## NbCu3 [Fm-3m]
PBEsol+DMFT results
largest screened d-shell local moment in the paramagnetic phase: 0.101 Bohr magnetons
largest unscreened (instantaneous) d-shell local moment: 1.796 Bohr magnetons
mass enhancement m*/m: 1.089

## Mn5Pd [P-3m1]
PBEsol+DMFT results
largest screened d-shell local moment in the paramagnetic phase: 1.032 Bohr magnetons
largest unscreened (instantaneous) d-shell local moment: 2.350 Bohr magnetons
mass enhancement m*/m: 1.997

## BaMoV2O8 [P-3m1]
PBEsol+DMFT results
largest screened d-shell local moment in the paramagnetic phase: 1.411 Bohr magnetons
largest unscreened (instantaneous) d-shell local moment: 1.967 Bohr magnetons

## TiAg [P4/mmm]
PBEsol+DMFT results
largest screened d-shell local moment in the paramagnetic phase: 0.412 Bohr magnetons
largest unscreened (instantaneous) d-shell local moment: 1.731 Bohr magnetons
mass enhancement m*/m: 1.360

## VAu2 [Cmcm], +2.4% equibiaxial strain in (010)
PBEsol+DMFT results
largest screened d-shell local moment in the paramagnetic phase: 2.468 Bohr magnetons
largest unscreened (instantaneous) d-shell local moment: 2.881 Bohr magnetons

## MnFe5GeGa [Amm2], ε = +1.5% along [010], all other strain components zero
PBEsol+DMFT results
largest screened d-shell local moment in the paramagnetic phase: 2.254 Bohr magnetons
largest unscreened (instantaneous) d-shell local moment: 2.819 Bohr magnetons

## CrRuIrGa [R3m], +2% [1-100] uniaxial strain
PBEsol+DMFT results
largest screened d-shell local moment in the paramagnetic phase: 2.495 Bohr magnetons
largest unscreened (instantaneous) d-shell local moment: 2.910 Bohr magnetons

## MnGe [P213], +1.5% uniaxial strain along [001]
PBEsol+DMFT results
largest screened d-shell local moment in the paramagnetic phase: 1.330 Bohr magnetons
largest unscreened (instantaneous) d-shell local moment: 2.321 Bohr magnetons
mass enhancement m*/m: 2.850

## TiCo [Pm-3m]
PBEsol+DMFT results
largest screened d-shell local moment in the paramagnetic phase: 0.413 Bohr magnetons
largest unscreened (instantaneous) d-shell local moment: 1.625 Bohr magnetons
mass enhancement m*/m: 1.583

## WRu4NiAl2 [R-3m], -1.2% equibiaxial strain in (10-10)
PBEsol+DMFT results
largest screened d-shell local moment in the paramagnetic phase: 0.227 Bohr magnetons
largest unscreened (instantaneous) d-shell local moment: 1.465 Bohr magnetons
mass enhancement m*/m: 1.336

## Mo4TaN4 [I4/m]
PBEsol+DMFT results
largest screened d-shell local moment in the paramagnetic phase: 0.039 Bohr magnetons
largest unscreened (instantaneous) d-shell local moment: 1.678 Bohr magnetons
mass enhancement m*/m: 1.130

## MnFeHfGa2 [I-4m2], on the lattice of MnFeHfSi2
PBEsol+DMFT results
largest screened d-shell local moment in the paramagnetic phase: 2.164 Bohr magnetons
largest unscreened (instantaneous) d-shell local moment: 2.731 Bohr magnetons